- Mg4O5V (space group I4/mmm, tetragonal), temperature: 300: r2SCAN+U r2SCAN+U BTE 4ph share of heat-carrying phonon scattering at room temperature 7.9 %, mean free path at which the normalized cumulative κph reaches 0.5 at room temperature in r²SCAN+U BTE calculations 36.6 nm, r2SCAN+U isotope effect P = κ_pure/κ_nat − 1 on the lattice thermal conductivity at room temperature 5.6 %